Computed values

1. C₇H₄Br₂S in P2₁/m, #11: rVV10 VRH shear modulus G 5.29 GPa, Young's modulus (Voigt–Reuss–Hill average) 14.22 GPa, Poisson's ratio ν_H in the Hill approximation 0.343
2. Ag2NiSnS4 in I-4: LDA density of states within about 0.4 eV of the Fermi energy 0.651 states/eV per atom, maximum local spin moment 0.287 μB
3. Sc₆UO₁₂ in R3̄, #148: PBEsol crystal density 5.218 g/cm3, mean NN distance 2.062 Å, a 9.391 Å, c-axis lattice parameter 8.747 Å, Sc-site bond length averaged over the 7 nearest neighbours 2.217 Å
4. BaZnO2 in P3121, +1% uniaxial strain along [0001]: r²SCANh theoretical smallest direct gap 3.677 eV